Calculated properties

transition-state theory on r2SCAN+rVV10 predicts that the reaction HfCp(NMe2)3 → Hf(C5H5)(NMe2)2* + NMe2* (HfCp(NMe2)3 = (cyclopentadienyl)tris(dimethylamido)hafnium) at a full inhibitor layer of butyltrihydroxysilane (bound by Si(nBu)(OH)3 → SiC4H11O3* + ½ H2; 5.4 per nm²), less one molecule per cell, on Cu(111) (clean surface) (lateral cell area 1.48 nm², under 10 Pa of gas) (remark: not checked against measurements; a surface atom is drawn up, over an unknown barrier; from a constrained structure, not a true saddle; the inhibitors move aside, over an unknown barrier; the reference layer relaxed to a lower form; with estimated vibrations) has a log10 of the prefactor of the reaction from the adsorbed state in s⁻¹ (250 °C) of 9.8 and a log10 of the rate constant of the reaction from the adsorbed state in s⁻¹ (250 °C) of -32.6. transition-state theory on r2SCAN+rVV10 gives the reaction [C2H5O]* + HfCl4 → Cl* + [C2H5O]HfCl3 at a full inhibitor layer of (3-aminopropyl)triethoxysilane (bound by APTES → SiC7H18NO2* + C2H5O*; 1.3 per nm²) on bare W(110) (1.48 nm² cell, gas at 10 Pa) (remark: not checked against measurements; the reference layer relaxed to a lower form; with estimated vibrations) a log10 of the prefactor of the reaction from the adsorbed state in s⁻¹ (250 °C) of 11.3 and a log10 of the rate constant of the reaction from the adsorbed state in s⁻¹ (250 °C) of 2.9. transition-state theory on r2SCAN+rVV10 gives the reaction Ru(dmpd)* + H2 → RuH(dmpd)* + H* (with that H on an atom that held the fragment) on amorphous HfO₂ surface with 6.7 OH per nm², after ligand-exchange chemisorption O-H* + Ru(dmpd)2 → O-Ru(dmpd)* + Hdmpd (lateral cell area 1.19 nm², under 10 Pa of gas) (remark: not checked against measurements; one patch of a glass that a learned potential made; the precursor's own reaction is doubtful) a log10 of the prefactor of the reaction from the adsorbed state in s⁻¹ (250 °C) of 12.9 and a log10 of the rate constant of the reaction from the adsorbed state in s⁻¹ (250 °C) of 4.5.